Computed values

subsurface S interstitial in Nb(110) (areal sulfur concentration 1.6 nm⁻², lowest-energy configuration with the atom in the first 2.15 Å below the surface) was studied in RPBE on rescaled rev-vdW-DF2 geometries (remark: the same calculation in rev-vdW-DF2 missed its lab check on pure metals; a host atom moved far off its site), where its energy of absorption of sulfur with respect to gaseous H2S minus H2 (negative when exothermic) equals -0.34 eV and its energy relative to adsorbed S equals 2.56 eV. Within RPBE on rescaled rev-vdW-DF2 geometries, subsurface B interstitial in Al-terminated γ-TiAl(110) (indices of the four-atom cell, 1.5 B atoms/nm², most stable site 2.15 to 5 Å deep) (remark: the same calculation in rev-vdW-DF2 missed its lab check on pure metals) is found to have an absorption energy of B relative to BH3(g) − 3/2 H2(g) (negative = exothermic) of -0.61 eV and an energy relative to adsorbed B of -0.44 eV.